DFT results

formula  space group  case  method  remark  result
CdSnO3  R32  Ag substituting for Cd, 1 in 6  DFT (PBEsol)  -  total magnetization of the cell 1.036 μB; largest local spin magnetic moment μ_spin 0.400 μB
Au₈Sb  -  thin (110)-oriented layer, with a thickness of about 13 Å  DFT (PBEsol)  -  a-axis lattice constant 4.086 Å; length of lattice vector b 12.52 Å; average nearest-neighbor distance ⟨d_NN⟩ 2.860 Å; thickness between the outermost atoms 10.48 Å
monoclinic ordered PdGeSe₀.₅S₀.₅  P2₁, monoclinic  -  PET-OMat-S (machine-learned potential)  -  formation energy per atom -0.42 eV atom⁻¹
triclinic Ga₇As₅Sb₂  P1, triclinic  v_Sb⁰ (site 2 of 2), 28-atom simulation cell  r2SCAN meta-GGA  -  calculated occupied-unoccupied gap 0.000 eV
La2AsTe  P4/mmm  (110) surface, 9.4 Å film  AM05  doubtful  density of states within about 0.2 eV of the Fermi energy 0.336 states/eV per atom
monoclinic La₆GeTe₃S₂ (0 1 0)  C2/m, monoclinic  film thickness 19.3 Å  r2SCAN meta-GGA  -  average nearest-neighbor distance ⟨d_NN⟩ 3.026 Å; extent of the slab's atomic coordinates along the surface normal 17.87 Å; minimum distance between any two atoms 2.896 Å
tetragonal Ga₂PdCaGe  I4mm, tetragonal  -  HSE06 hybrid DFT  -  calculated band gap E_g 0.00 eV
Ba3SrCu2O6  C2  -  r2SCAN meta-GGA  -  volume 16.5 A^3/atom
Al₂Pt₄YMg  -  thin (11-20)-oriented layer, about 9 Å thick, orientation given in the ordered crystal's axes, with zinc in place of the outermost magnesium  HSE06 hybrid DFT  -  work function Φ 4.57 eV
monoclinic CrAgCuCs₂Te₄  Cm, monoclinic  -  r2SCAN meta-GGA  -  net magnetic moment μ 0.31 μB/atom
hexagonal SnPd₆Sb₂ (10-10)  P-62m, hexagonal  film thickness 12.9 Å  DFT (PBEsol)  -  density of states within about 0.2 eV of the Fermi energy 0.376 states/eV per atom
tetragonal SnNi₂Zr₂  P4₂/mnm, tetragonal  v_Ni⁰, 40-atom simulation cell  r2SCAN meta-GGA  -  mean outward relaxation of the nearest neighbours around the defect 0.001 Å; max. displacement of host atoms 0.136 Å